Crystal; Symmetry; System; Method; Result
monoclinic Ga2Ni2Ba; C2/m, No. 12; -; optB86b-vdW; volume 20.1 Å³ per atom
La2TiNbGe2; P-4m2; +2% biaxial strain in the (001) plane; r2SCAN; lowest optical phonon at the zone centre (negative if imaginary) 75.99 cm⁻¹